DFT results

Task: estimate the a thermal average over PBEsol's bands (fitted to HSE06's, with spin-orbit coupling) result for PdP2 (C2/c) (carriers: electrons).
Answer: n-type conductivity effective mass from HSE06 bands 0.232 m₀